{"compound": "amorphous InGaZnO4 network", "system": "one Ne atom, at one cell's bottleneck, in a ring of 2 Ga, 1 In, 2 Zn and 5 O atoms, centred 0.91 Å from the nearest atom of the undisturbed glass, closest contact Ne to Zn 2.15 Å", "method": "r2SCAN on r2SCAN+rVV10 geometries", "remark": "not checked against measurements; a learned potential made the glass; bonds of the glass change; the top is approximate, as no saddle converged", "gas permeation barrier, taken as the maximum insertion energy along the easiest path through the glass with respect to the free gas [eV]": 2.23, "overall diffusion barrier along the optimal minimum-energy path (MEP) through the glass, referenced to the lowest-energy site [eV]": 1.61}
{"compound": "amorphous MgSiO3 network", "system": "one Ne atom, at one cell's bottleneck, in a ring of 3 Mg, 3 Si and 6 O atoms, centred 1.6 Å from the nearest atom of the undisturbed glass, closest contact Ne to Mg 2.13 Å", "method": "r2SCAN+rVV10", "remark": "not checked against measurements; a learned potential made the glass", "gas permeation barrier, taken as the maximum insertion energy along the easiest path through the glass with respect to the free gas [eV]": 1.90, "overall diffusion barrier along the optimal minimum-energy path (MEP) through the glass, referenced to the lowest-energy site [eV]": 2.04, "change in the permeation barrier due to zero-point motion [eV]": 0.04}
{"compound": "amorphous MgAl2O4", "system": "one He atom, at one cell's bottleneck, in a ring of 2 Al, 2 Mg and 4 O atoms, centred 1.87 Å from the nearest atom of the undisturbed glass, closest contact He to Al 2.05 Å", "method": "rev-vdW-DF2 on r2SCAN+rVV10 geometries", "remark": "not checked against measurements; a learned potential made the glass", "gas permeation barrier, taken as the maximum insertion energy along the easiest path through the glass with respect to the free gas [eV]": 1.26, "overall diffusion barrier along the optimal minimum-energy path (MEP) through the glass, referenced to the lowest-energy site [eV]": 1.17}
{"compound": "silicon-rich hydrogenated amorphous silicon nitride (SiN:H) with 13% H (modelled as Si52N56H16)", "system": "one N2 molecule, at one cell's bottleneck, centred 1.81 Å from the nearest atom of the undisturbed glass, closest contact N to N 2.21 Å", "method": "PBE0-D3(BJ) on r2SCAN+rVV10 geometries", "remark": "not checked against measurements; the glass is a bond-switching model; for the intact gas, which may also react with the glass; the gas reacts beyond the saddle; the gas is partly an ion, which semilocal DFT favours", "gas permeation barrier, taken as the maximum insertion energy along the easiest path through the glass with respect to the free gas [eV]": 4.31, "overall diffusion barrier along the optimal minimum-energy path (MEP) through the glass, referenced to the lowest-energy site [eV]": 4.49}
{"compound": "amorphous Nb2O5 network", "system": "one N2 molecule, at one cell's bottleneck, in a ring of 7 Nb and 7 O atoms, centred 2 Å from the nearest atom of the undisturbed glass, closest contact N to O 2.38 Å", "method": "rev-vdW-DF2 on r2SCAN+rVV10 geometries", "remark": "not checked against measurements; a learned potential made the glass; bonds of the glass change; a lower path may be missing", "gas permeation barrier, taken as the maximum insertion energy along the easiest path through the glass with respect to the free gas [eV]": 2.28}
{"compound": "amorphous GeS2 network", "system": "one Cl2 molecule, at one cell's bottleneck, centred 2.57 Å from the nearest atom of the undisturbed glass, closest contact Cl to S 2.83 Å", "method": "rev-vdW-DF2 on r2SCAN+rVV10 geometries", "remark": "not checked against measurements; a learned potential made the glass; for the intact gas, which may also react with the glass", "gas permeation barrier, taken as the maximum insertion energy along the easiest path through the glass with respect to the free gas [eV]": 0.55, "overall diffusion barrier along the optimal minimum-energy path (MEP) through the glass, referenced to the lowest-energy site [eV]": 1.39}
{"compound": "amorphous GeO2", "system": "one NH3 molecule, at one cell's bottleneck, in a ring of 11 Ge and 11 O atoms, centred 2.21 Å from the nearest atom of the undisturbed glass, closest contact H to O 1.84 Å", "method": "rev-vdW-DF2 on r2SCAN+rVV10 geometries", "remark": "not checked against measurements; a learned potential made the glass; a lower path may be missing", "gas permeation barrier, taken as the maximum insertion energy along the easiest path through the glass with respect to the free gas [eV]": 0.32, "overall diffusion barrier along the optimal minimum-energy path (MEP) through the glass, referenced to the lowest-energy site [eV]": 1.42}
{"compound": "B- and P-doped silica glass with B:P:Si = 3:2:14 (simulated as Si28B6P4O75)", "system": "one NO molecule, at one cell's bottleneck, in a ring of 7 Si, 1 B, 1 P and 9 O atoms, centred 2.21 Å from the nearest atom of the undisturbed glass, closest contact N to B 2.52 Å", "method": "r2SCAN+rVV10", "remark": "not checked against measurements; the glass is a bond-switching model; the search can miss sites where the gas takes an electron or reacts", "gas permeation barrier, taken as the maximum insertion energy along the easiest path through the glass with respect to the free gas [eV]": 0.39, "overall diffusion barrier along the optimal minimum-energy path (MEP) through the glass, referenced to the lowest-energy site [eV]": 0.74, "change in the permeation barrier due to zero-point motion [eV]": 0.05}
{"compound": "amorphous Zr2Al2O7", "system": "one N2 molecule, at one cell's bottleneck, in a ring of 3 Al, 2 Zr and 5 O atoms, centred 1.45 Å from the nearest atom of the undisturbed glass, closest contact N to O 2.20 Å", "method": "r2SCAN on r2SCAN+rVV10 geometries", "remark": "not checked against measurements; a learned potential made the glass; bonds of the glass change; for the intact gas, which may also react with the glass; a lower path may be missing", "gas permeation barrier, taken as the maximum insertion energy along the easiest path through the glass with respect to the free gas [eV]": 5.35, "overall diffusion barrier along the optimal minimum-energy path (MEP) through the glass, referenced to the lowest-energy site [eV]": 4.06}
{"compound": "amorphous Si40O70 cell representing SiOₓ at x = 1.75", "system": "one HF molecule, at one cell's bottleneck, centred 2.72 Å from the nearest atom of the undisturbed glass, closest contact H to O 2.05 Å", "method": "PBE0-D3(BJ) on r2SCAN+rVV10 geometries", "remark": "not checked against measurements; the glass is a bond-switching model", "gas permeation barrier, taken as the maximum insertion energy along the easiest path through the glass with respect to the free gas [eV]": -0.15, "overall diffusion barrier along the optimal minimum-energy path (MEP) through the glass, referenced to the lowest-energy site [eV]": 0.39}
{"compound": "amorphous GeSe2 network", "system": "one CO molecule, at one cell's bottleneck, centred 2.44 Å from the nearest atom of the undisturbed glass, closest contact C to Se 2.56 Å", "method": "r2SCAN on r2SCAN+rVV10 geometries", "remark": "not checked against measurements; a learned potential made the glass; a lower path may be missing", "gas permeation barrier, taken as the maximum insertion energy along the easiest path through the glass with respect to the free gas [eV]": 1.04}
{"compound": "amorphous WO3 network", "system": "one He atom, at one cell's bottleneck, centred 3.44 Å from the nearest atom of the undisturbed glass, closest contact He to O 3.43 Å", "method": "r2SCAN+rVV10", "remark": "not checked against measurements; a learned potential made the glass; its cells are open ones, with large voids; the top is approximate, as no saddle converged", "gas permeation barrier, taken as the maximum insertion energy along the easiest path through the glass with respect to the free gas [eV]": -0.01, "overall diffusion barrier along the optimal minimum-energy path (MEP) through the glass, referenced to the lowest-energy site [eV]": 0.02, "change in the permeation barrier due to zero-point motion [eV]": 0.01}
{"compound": "amorphous As2Se3 network", "system": "one N2 molecule, at one cell's bottleneck, centred 2.19 Å from the nearest atom of the undisturbed glass, closest contact N to As 2.99 Å", "method": "r2SCAN+rVV10", "remark": "not checked against measurements; a learned potential made the glass; what the saddle joins is unconfirmed; the barrier is only a lower bound for its path", "gas permeation barrier, taken as the maximum insertion energy along the easiest path through the glass with respect to the free gas [eV]": 0.96, "overall diffusion barrier along the optimal minimum-energy path (MEP) through the glass, referenced to the lowest-energy site [eV]": 0.93, "change in the permeation barrier due to zero-point motion [eV]": 0.03}
{"compound": "amorphous Si44O66 cell representing SiOₓ at x = 1.5", "system": "one He atom, at one cell's bottleneck, in a ring of 7 Si and 6 O atoms, centred 2.16 Å from the nearest atom of the undisturbed glass, closest contact He to O 2.34 Å", "method": "r2SCAN+rVV10", "remark": "not checked against measurements; the glass is a bond-switching model", "gas permeation barrier, taken as the maximum insertion energy along the easiest path through the glass with respect to the free gas [eV]": 0.31, "overall diffusion barrier along the optimal minimum-energy path (MEP) through the glass, referenced to the lowest-energy site [eV]": 0.35, "change in the permeation barrier due to zero-point motion [eV]": 0.05}
{"compound": "B-doped silica glass with B/Si = 4/15 (simulated as Si30B8O72)", "system": "one triplet O2 molecule, at one cell's bottleneck, in a ring of 6 Si, 2 B and 8 O atoms, centred 2.05 Å from the nearest atom of the undisturbed glass, closest contact O to O 2.43 Å", "method": "r2SCAN on r2SCAN+rVV10 geometries", "remark": "not checked against measurements; the glass is a bond-switching model; the search can miss sites where the gas takes an electron or reacts", "gas permeation barrier, taken as the maximum insertion energy along the easiest path through the glass with respect to the free gas [eV]": 0.99, "overall diffusion barrier along the optimal minimum-energy path (MEP) through the glass, referenced to the lowest-energy site [eV]": 1.10}
{"compound": "amorphous TiSi2O6", "system": "one NH3 molecule, at one cell's bottleneck, in a ring of 3 Ti, 6 Si and 9 O atoms, centred 2.25 Å from the nearest atom of the undisturbed glass, closest contact H to O 1.79 Å", "method": "r2SCAN+rVV10", "remark": "not checked against measurements; a learned potential made the glass; bonds of the glass change; counted from a lower form of the glass; a lower path may be missing", "gas permeation barrier, taken as the maximum insertion energy along the easiest path through the glass with respect to the free gas [eV]": 0.32, "overall diffusion barrier along the optimal minimum-energy path (MEP) through the glass, referenced to the lowest-energy site [eV]": 1.70, "change in the permeation barrier due to zero-point motion [eV]": 0.12}
{"compound": "amorphous HfAl2O5 network", "system": "one N2 molecule, at one cell's bottleneck, in a ring of 4 Al, 2 Hf and 6 O atoms, centred 1.58 Å from the nearest atom of the undisturbed glass, closest contact N to O 2.06 Å", "method": "PBE0-D3(BJ) on r2SCAN+rVV10 geometries", "remark": "not checked against measurements; a learned potential made the glass; bonds of the glass change; for the intact gas, which may also react with the glass; the gas is partly an ion, which semilocal DFT favours; one of the path's saddles is unconfirmed, so the barrier may be too low; a lower path may be missing", "gas permeation barrier, taken as the maximum insertion energy along the easiest path through the glass with respect to the free gas [eV]": 5.60, "overall diffusion barrier along the optimal minimum-energy path (MEP) through the glass, referenced to the lowest-energy site [eV]": 3.75}
{"compound": "fluorosilicate glass (SiOF) with 7% F (modelled as Si36F8O68)", "system": "one Kr atom, at one cell's bottleneck, in a ring of 10 Si and 10 O atoms, centred 1.65 Å from the nearest atom of the undisturbed glass, closest contact Kr to F 2.71 Å", "method": "rev-vdW-DF2 on r2SCAN+rVV10 geometries", "remark": "not checked against measurements; the glass is a bond-switching model", "gas permeation barrier, taken as the maximum insertion energy along the easiest path through the glass with respect to the free gas [eV]": 1.42, "overall diffusion barrier along the optimal minimum-energy path (MEP) through the glass, referenced to the lowest-energy site [eV]": 1.67}
{"compound": "amorphous Y2Si2O7 network", "system": "one Kr atom", "method": "r2SCAN on r2SCAN+rVV10 geometries", "remark": "not checked against measurements; a learned potential made the glass; in some cells a lower path may be missing, or counted from a lower form of the glass", "permeation energy barrier ΔE_perm (top of the easiest pathway through the glass, with the free gas as zero), median value for 5 cells [eV]": 4.89, "migration barrier from the lowest-energy site to the highest saddle point on the most favorable path through the glass, median across 5 simulation cells [eV]": 3.54}
{"compound": "organosilicate glass (SiCOH) with 25% of its bridges as Si-CH2-Si (Si32C16O48H32 model)", "system": "one HF molecule, at one cell's bottleneck, in a ring of 8 Si, 2 C and 6 O atoms, centred 2.17 Å from the nearest atom of the undisturbed glass, closest contact H to O 1.57 Å", "method": "r2SCAN+rVV10", "remark": "not checked against measurements; the glass is a bond-switching model", "gas permeation barrier, taken as the maximum insertion energy along the easiest path through the glass with respect to the free gas [eV]": -0.04, "overall diffusion barrier along the optimal minimum-energy path (MEP) through the glass, referenced to the lowest-energy site [eV]": 0.55, "change in the permeation barrier due to zero-point motion [eV]": 0.09}
{"compound": "amorphous Na2Si2O5 network", "system": "one N2 molecule, at one cell's bottleneck, in a ring of 4 Na, 3 Si and 7 O atoms, centred 1.28 Å from the nearest atom of the undisturbed glass, closest contact N to Na 2.48 Å", "method": "rev-vdW-DF2 on r2SCAN+rVV10 geometries", "remark": "not checked against measurements; a learned potential made the glass; bonds of the glass change; a lower path may be missing", "gas permeation barrier, taken as the maximum insertion energy along the easiest path through the glass with respect to the free gas [eV]": 1.63, "overall diffusion barrier along the optimal minimum-energy path (MEP) through the glass, referenced to the lowest-energy site [eV]": 1.51}
{"compound": "amorphous GeSe network", "system": "one N2 molecule", "method": "r2SCAN+rVV10", "remark": "not checked against measurements; a learned potential made the glass; in some cells a lower path may be missing, or the top is approximate, as no saddle converged, or the barrier is only a lower bound for its path", "permeation energy barrier ΔE_perm (top of the easiest pathway through the glass, with the free gas as zero), median value for 5 cells [eV]": 1.47, "activation energy for permeation with ZPE correction (peak of the most favourable route through the glass, measured from the free gas, median across 5 cells) [eV]": 1.51, "migration barrier from the lowest-energy site to the highest saddle point on the most favorable path through the glass, median across 5 simulation cells [eV]": 1.45, "ZPVE-corrected diffusion energy barrier (top of the easiest percolation path through the glass, lowest-energy site taken as zero, median over 5 cells) [eV]": 1.46}